First-principles data

- InGaZnO₄ (amorphous, low density, 5.24 g/cm³), Ga atom (with a share of the trapped electrons; neighbours O at 1.86, 1.88 and 1.88 Å; nearest metal In at 2.70 Å; 3.15 Å from the defect) at interstitial H (charge -1; as a hydroxyl; nearest metals In at 2.4 Å, In at 2.5 Å, Zn at 2.6 Å, Zn at 2.8 Å and Ga at 3.1 Å): HSE06 on r2SCAN geometries (remark: such values missed their lab check; a learned potential made the glass; metals trap two of the electrons, and in HSE06 such forms are almost never as stable as charge +1; includes a lasting rearrangement of the glass) ⁷¹Ga quadrupole coupling constant (C_Q) 12.7 MHz, asymmetry ηQ of the quadrupole coupling tensor 0.39
- amorphous indium gallium zinc oxide with an atomic ratio of In:Ga:Zn = 1:1:2, Ga atom (bonded to 4 O at 1.80 to 1.89 Å), melt-quench model no. 3, without defects: LAK on r2SCAN geometries (remark: such values missed their lab check; a learned potential made the glass) ⁷¹Ga quadrupole coupling constant (C_Q) 16.4 MHz